Calculated properties

formula	space group	case	method	result	experiment
orthorhombic AlTaO<sub>4</sub>	No. 65	-	DFT-PBE	calculated band gap 1.90 eV	-
tetragonal Ti<sub>4</sub>O<sub>5</sub>	No. 87	at 3 GPa	DFT-PBE	cell length a 6.603 Å; c 4.156 Å; density 4.976 g/cc; mean distance to the closest neighbouring atom 2.037 Å; distance from titanium to the closest atom in its first coordination shell 2.005 Å; distance from Ti to its farthest first-shell neighbor 2.139 Å	Ti4O5 (tetragonal, I4/m) at ambient pressure: a = 6.632, c = 4.156 Å (phase stable below 720 C, X-ray diffraction)